Calculated properties

* Pb2TiSe2S2 (space group Fmm2, No. 42): r2SCAN hole conductivity effective mass (directional harmonic mean) 0.538 m_e
* B2NP (space group P-4m2): PBEsol bulk elastic modulus 232 GPa
* MgAg2GeSSe3 (space group Cm, No. 8): MACE-MPA-0 (machine-learned potential) formation enthalpy -0.5 eV per atom
* Li4NF (space group R-3m): r2SCAN formation enthalpy -1.3 eV per atom
* Al4HfTiO10 (space group Amm2, No. 38): r2SCAN+D3(BJ) formation enthalpy -3.4 eV per atom
* Zn3Hg3Se2S4 (space group Cm, No. 8): r2SCAN+SOC calculated band gap 0.7 eV
* Ag2Cu3Ge (space group R-3m, No. 166): r2SCAN+SOC V/N 14 A^3/atom
* ordered PbS0.25Te0.75 (space group C2/m, No. 12), -1.5% uniaxial deformation along [010]: HSE06 calculated lowest direct bandgap 1.126 eV
* Ru2Rh (space group C2/c, No. 15): PBEsol V/N 13 A^3/atom
* NbZn2Al (space group P4/mmm, No. 123): r2SCAN intrinsic resistivity at 300 K 7 μΩ·cm
* Mg4InGaSb2N8 (space group Pm, No. 6): HSE06 calculated band gap 2.4 eV
* V2ReCuAs2 (space group Imma, No. 74): r2SCAN V/N 15 A^3/atom
* BaZnIn3 (space group I4mm, No. 107): HSE06 (remark: without LO-TO splitting) highest-frequency Γ mode without LO–TO splitting 169 1/cm
* BaPtCdSn2 (space group Imm2): PBEsol density of states within about 0.2 eV of the Fermi energy 0.457 states/eV per atom, isotropic shear modulus μ (Hill approximation) 22.95 GPa, isotropic Young's modulus in the Voigt–Reuss–Hill (VRH) scheme 61.60 GPa, VRH Poisson's ratio 0.342, aggregate compressional wave velocity V_P 3.316 km s⁻¹, isotropic aggregate V_S 1.624 km s⁻¹
* GeHfO3 (space group R3m, No. 160): PET-OMAD-S+D3(BJ) (machine-learned potential) isotropic shear modulus μ (Hill approximation) 47.26 GPa, isotropic Young's modulus in the Voigt–Reuss–Hill (VRH) scheme 126.0 GPa, highest phonon frequency at q = 0 for the cell used in the calculation 825.0 1/cm, VRH Poisson's ratio 0.334, aggregate compressional wave velocity V_P 5.089 km s⁻¹, isotropic aggregate V_S 2.543 km s⁻¹
* Rb2TeBr4I2 (space group C2/m, No. 12): PBEsol low-frequency dielectric constant 9